Simulation summary

Cs3Sc(PO4)2 (P-3m1); r²SCAN; density 4.53 g/cm³; energy above competing phases 21 meV/atom; cohesive energy 5.28 eV/atom
Hf11Mg4N16 (I4/mmm); r²SCAN, for the best-conducting or the mean polarisation; energy of the lowest plasmon for the best-conducting or the mean polarisation 1.98 eV
zincblende beryllium monoxide; HSE; calculated band gap 8.68 eV [measured: BeO (P63mc): band gap 10.5 eV]
AgGa2Si2AsP4 (P1); r²SCAN; volume 20.2 Å³ per atom
Ba4PdSb2 (I-42d); r²SCAN; formation energy -1.06 eV per atom
cubic perovskite barium metatitanate; r²SCAN+rVV10; net magnetic moment 0.00 μB per atom
FeAlN2 (Pna21); r²SCAN; formation energy -0.83 eV per atom
K2NaTlZn6O8 (P21); r²SCAN; net magnetic moment 0.00 μB per atom